AlZr₆Sb in C2/m by DFT (PBEsol) => calculated band gap 0.0 eV
FeCrO₃ in R-3 by PBE+U => largest spin moment on one atom 4.260 μB
Ni₃Fe₂Mn in Pmmm, under biaxial strain of -0.75% in the (100) plane by DFT (PBEsol) => net moment 1.3 μB/atom
BiCdK in P4/nmm, in the unit cell of KMgBi by WC => calculated band gap 0.0 eV
AlGa₂N₃ in P3m1, uniaxial strain ∥ [11-20]: +3% by DFT-LDA => mean transverse strain -0.787 %
Al3PAs2 in Imm2, +1% uniaxial strain along [010] by DFT (PBEsol) => longest distance from Al to its first shell of neighbours 2.464 Å, mean transverse strain -0.263 %
CrWS₂Se₂ in P3m1, under biaxial strain of -2% in the (0001) plane by PBE+D3(BJ) => lattice constant a 3.097 Å, lattice constant c 12.40 Å, density 7.381 g/cm³, mean distance to the nearest neighbour 2.380 Å, shortest distance from Cr to its first shell of neighbours 2.288 Å, longest distance from Cr to its first shell of neighbours 2.408 Å
molybdenum(IV) sulfide, two-dimensional (2D) nanosheet by DFT (PBEsol) => mean in-plane Young's modulus of the sheet 134.2 N/m
ordered Sc₀.₇₅In₀.₁₂₅Al₀.₁₂₅N in Pmmm, uniaxial strain ∥ [100]: +0.75% by DFT (PBE) => longest distance from Al to its first shell of neighbours 2.189 Å, mean transverse strain -0.154 %
CdSnO2 in P4/nmm by HSEsol => calculated band gap 1.5 eV
Ca₂F₃Cl in R3m, at 4 gigapascals by DFT (PBE) => mean electron mass 0.61 m_e
Mg4CBr4 in I4/mmm, at 3 GPa by r2SCAN meta-GGA => mean electron mass 0.18 m_e
vanadium mononitride in P6₃/mmc, under biaxial strain of -2% in the (0001) plane by PET-OMat-S (machine-learned potential) (remark: without LO-TO splitting) => top optical phonon 667 cm-1
AlScSb₂ in P4/mmm by DFT (PBEsol) => elastic Debye temperature 243.7 K
lead zirconium oxide in P4mm by DFT (PBEsol) => calculated smallest direct gap 2.580 eV
half-Heusler lithium zinc arsenide by PBE+D3(BJ) => energy of formation -0.5 eV/atom